DFT results

HSE06 predicts that a slab cut parallel to the (100) plane of LaTi2Ga4 (~14 Å thick, indexed on the ordered crystal's axes, outermost Ga replaced by Al) has a vacuum work function of 4.30 eV.
HSE06 gives orthorhombic NbW4Mo2 [Fmm2] (remark: doubtful: it includes the strain energy of another functional's geometry) a ΔEf of -0.03 eV atom⁻¹.
r²SCAN predicts that the (1 0 0) surface plane of orthorhombic ZnInNO [Pca21] (8.8 Å thick layer) has a specific surface energy of 1.23 J/m2.
rev-vdW-DF2 predicts that triclinic MgHg5SeTe5 [P1] has a calculated ε(lowest unoccupied) − ε(highest occupied) of 0.000 eV.
r2SCAN+SOC gives Cd_Mg (next to 4 Mg and 12 Zn) in trigonal Mg3TiZn8 [P3m1] (on 1 of 9 sublattice sites) a near-Fermi-level density of states (DOS, window half-width ≈ 0.4 eV) of 0.467 states/eV per atom.
r²SCAN gives the (1 1 0) surface plane of tetragonal Ba2Zn [I4/mmm] (8.6 Å thick layer) a vacuum work function of 2.49 eV.
r2SCAN+D4 gives an atomically thin sheet of monoclinic thiodithiazyl dichloride (N2S3Cl2) [P21] (layer number N = 1) an energy of cleavage of 0.24 J/m2.
LDA predicts that InAl5As6 [C2] (remark: doubtful: it includes the strain energy of another functional's geometry) has a ΔEf of -0.45 eV atom⁻¹.
r²SCAN gives P_As (next to 4 Y and 2 Zr) in orthorhombic Y3ZrAs4 [Cmmm] (on 1 of 16 sublattice sites) a near-Fermi-level density of states (DOS, window half-width ≈ 0.4 eV) of 0.247 states/eV per atom.
PET-OMat-S (machine-learned potential) predicts that the (100) surface of Cd2HgTe3 [Pmn21] (9.2 Å film) has a specific surface energy of 0.15 J/m2.
HISS gives the (0 1 0) surface plane of monoclinic Sn3GeSi2 [Cm] (H-terminated 8.5 Å slab) (remark: doubtful: this k-mesh is coarse for a metal) a CBM depth below vacuum of 3.21 eV.
OFR2 predicts that tetragonal Au5Cu4 [I4/mmm] (remark: doubtful: it includes the strain energy of another functional's geometry) has a ΔEf of -0.03 eV atom⁻¹.